Simulation summary

formula & system & functional & remark & ν̃_harm [1/cm] \\
\hline
OH-terminated α-cristobalite SiO$_2$(101) with 4.9 single Si-OH groups per nm² & band of the Zn-C stretch of CH2 bonded to C and Zn (mixed with the bend of OH bonded to Hf and Si; one mode per cell) at the reacting site after the step Hf-O-H* + ZnEt2 → Hf-O-ZnEt* + C2H6 (earlier: HfCl4 binds at O-H and loses Cl as HCl, then H2O replaces the grafted group's Cl with OH, releasing HCl (three times)), cell area 1.6 nm² & DFT-PBEsol & such values missed their lab check in r2SCAN+rVV10; another conformer than in r2SCAN+rVV10; the product may have lower forms; less sure, as it couples to atoms that were held & 543 \\